Cs2SeS2 (Cmc21) by SOGGA11 (remark: doubtful: it relaxed to a cell whose proportions differ from the given one's by over 8%) → cell volume per atom 52.5 Å³/atom